Calculated properties

## hexagonal tungsten disilicide (0001) (P6<sub>2</sub>22), film 8.9 angstroms in thickness
DFT (r2SCAN) results
remark: doubtful: it includes the strain energy of another functional's geometry
surface formation energy: 2.04 J/m2

## Al<sub>3</sub>Rh (111) (Pm-3m), film 13.3 angstroms in thickness
WC results
remark: doubtful: it includes the strain energy of another functional's geometry
surface formation energy: 0.71 J/m2

## pyrite-type osmium disulfide (001), film 8.5 angstroms in thickness
PET-OMat-S (machine-learned potential) results
surface formation energy: 1.27 J/m2

## ordered GaAs<sub>0.4</sub>Sb<sub>0.6</sub> (11-20) (R3m), film 8.4 angstroms in thickness
DFT-PBE results
remark: doubtful: it includes the strain energy of another functional's geometry
surface formation energy: 0.42 J/m2

## ordered Sc<sub>0.6</sub>Ga<sub>0.4</sub>N (110) (I4/mmm), film 4.4 angstroms in thickness
DFT-PBE results
remark: doubtful: it includes the strain energy of another functional's geometry
surface formation energy: 0.96 J/m2

## rutile manganese difluoride (001) (P4<sub>2</sub>/mnm), film 6.6 angstroms in thickness
WC results
remark: not the ground state; doubtful: it includes the strain energy of another functional's geometry
surface formation energy: 0.50 J/m2

## AsGaIn<sub>2</sub>Sb<sub>2</sub> (010) (Cm), film 9.0 angstroms in thickness
PBE+D3(BJ) results
remark: doubtful: it includes the strain energy of another functional's geometry
surface formation energy: 0.60 J/m2

## BaO<sub>6</sub>PbS (110) (F-43m), film 5.9 angstroms in thickness
DFT-PBE results
remark: doubtful: the cells may differ in a second way, such as a distortion that only some of them made, so their differences needn't come from the stated change
surface formation energy: 0.13 J/m2